Simulation summary

Compound  Space group  Case  Functional  Result
La4Se3S3  Pm  1 + 1 superlattice  GW (G0W0 from r²SCAN)  E_onset (α = 10 μm⁻¹) 3.156 eV; spectral reflectance at 589 nm 24.41 %; real part of the complex refractive index at 589 nm 2.953; imaginary refractive index (589 nm) 0.028; real part of the complex refractive index at 193 nm 2.438; imaginary refractive index (193 nm) 2.093
Cs2SnGeCl2Br4  Cm  2 + 2 superlattice  MACE-MPA-0 (machine-learned potential)  E_f -1.40 eV per atom
BaSrMgZnN  Pmmm  3 + 3 superlattice  PBEsol  V/N 25.0 Å^3/atom
CaMgZn2O2S2  P3m1  1 + 1 superlattice  HSE06  calculated density 3.732 g/cc; mean NN distance 2.093 Å; cell length a 3.620 Å; c 11.42 Å; average distance from Ca to its 3 nearest neighbors 2.237 Å; average distance from Mg to its 3 nearest neighbors 2.168 Å
Al2Te3  I41md  -  r²SCAN  m_e* 0.40 m₀
ordered KBr0.5Cl0.5  P4/mmm  1 + 1 superlattice  PBEsol  V/N 32.9 Å^3/atom
SrNiS3  P6_3/mmc  -  r²SCAN  E_f -1.03 eV per atom
HfTiCu3  P4mm  1 + 1 superlattice  PBEsol  E_f -0.14 eV per atom